Simulation summary

PBE+D3(BJ) predicts that a sheet of WMoSe4 in C2/m (1 layer) has an E_vac − E_CBM of 3.65 eV.

DFT (PBEsol) gives BaSr₃Mg₂P₃Cl₃ in Cm a volume per atom of 29.0 Å^3/atom.

PBE0@PBE gives SrF2 in I4/mmm (under -2.25% of biaxial strain in the (001) plane) a calculated largest spacing between adjacent energy levels near the Fermi level of 10.01 eV and a calculated energy separation between the highest filled and lowest empty states of 10.01 eV.

vdW-DF-C09 gives a substitutional Zn impurity at the Al site (site 2 of 2) in NbAl in Cmmm (5.56% Zn substitution) an electronic density of states near the Fermi level (within about 0.4 eV) of 0.539 states/eV per atom.

SevenNet-0 (machine-learned potential) gives a Nb₄CrN₅(110) slab in I4/mmm (8.6 Å thick) (remark: not the ground state) a surface energy of 0.97 J/m2.

r²SCAN+rVV10 gives a (010) film of AgAl3 (about 12 Å thick ({110} on the underlying cubic axes), with Ni for the outermost Ag) a workfunction of 4.34 eV.

DFT (PBEsol) predicts that a substitutional F impurity at the O site in BVO₄ in I-4 (1 in every 16 substituted) (remark: doubtful) has a highest spin moment of any atom of 0.622 μB.

DFT (PBEsol) predicts that the (100) surface of ZrSe2 in Pca21 (13.3 Å film) has a surface energy of 0.86 J/m2.

DFT (PBEsol) predicts that ordered Hf₀.₅Ti₀.₅O₂ in I4₁md has an average electronic part of the relative permittivity of 6.177, a directionally averaged long-wavelength refractive index of 2.485 and a ne − no of 0.170. In the lab, Hf0.5Ti0.5O2 (orthorhombic, Pbcn) shows a refractive index of 2.2 (film, at 550 nm, annealed, XPS Hf:Ti 0.38:0.62).

HSE06 hybrid DFT predicts that a sheet of PbSnO2 in P4mm (2 layers) has a calculated direct band gap of 1.707 eV.

r²SCAN+rVV10 gives an orthorhombic PdGe(010) slab (3.6 Å thick) a workfunction of 4.95 eV.

DFT (PBE) gives a (11-20)-oriented slab of YAlO₃ (thickness: approx. 8 Å, indexing: ordered cell, substitution: S for outermost O) an E_vac − E_CBM of 4.25 eV.

revPBE gives Fe substituting for Ge in a sheet of MgGeBr6 (1 in 4) (remark: doubtful) a calculated largest spacing between adjacent energy levels near the Fermi level of 0.492 eV.

PBE+D3 predicts that a CuPt-ordered In₀.₅Ga₀.₅Sb(11-20) slab in R3m (4.5 Å thick) has an E_vac − E_CBM of 3.86 eV.

GFN1-xTB (tight binding) gives zinc-blende AlP in F-43m a compression modulus of 66 GPa. As measured, it has a bulk modulus of 95 GPa.

PET-OMat-S+D3(BJ) (machine-learned potential) predicts that the (110) surface of NaI in Fm-3m (6.8 Å film) has a surface energy of 0.34 J/m2.

DFT (PBE) gives InCu₃O₂ in P2 a lattice parameter a of 4.644 angstrom, a c lattice constant of 9.687 angstrom and a conventional-cell β of 102.0 deg.

r2SCAN meta-GGA gives substitutional Hf in hexagonal close-packed Zr (6.25% Hf substitution) a lattice parameter a of 3.239 angstrom, a c lattice constant of 5.155 angstrom, a doped-site bond distance d_avg, averaged over the 12 nearest neighbours of 3.202 angstrom and a ΔV_atom/V_atom of -0.346 %.

PBEsol+D3(BJ) predicts that the (100) surface of monoclinic InGaO3 in C2/m (19.4 Å film) has a valence band maximum below the vacuum level of 6.62 eV.

PET-OMAD-S (machine-learned potential) predicts that rock-salt InN has a longitudinal acoustic velocity (polycrystalline average) of 5.990 km/s, a polycrystalline transverse sound velocity of 3.420 km/s and a ΘD (elastic) of 486.5 K. In the lab, InN (P63mc) shows a Debye temperature of 660 K (298 K).

rVV10 gives mackinawite (FeS) in P4/nmm an electronic density of states near the Fermi level (within about 0.4 eV) of 0.613 states/eV per atom.

DFT (PBEsol) gives NaFe₄Sb₁₂ skutterudite an electronic density of states near the Fermi level (within about 0.4 eV) of 0.711 states/eV per atom, an electron spin polarization in an energy window around EF of -56.80 % and a highest spin moment of any atom of 0.743 μB. As measured, it has an ordered moment of 0.6 μB (filled skutterudite, powder, for Fe, 2 K, neutron diffraction).

DFT (PBEsol) gives a substitutional Ga impurity at the Zr site (site 1 of 2) in HfZr₂GeO₈ in Pm (1 in every 4 substituted) a substitution energy of 7.05 eV.

HSE06+D3(BJ) gives In2GaAsP2 in Cc (remark: doubtful: it includes the strain energy of another functional's geometry) an enthalpy of mixing ΔH_mix from the Cmc21 end members Ga₃AsP₂ and In₃AsP₂ of 5.821 meV/atom.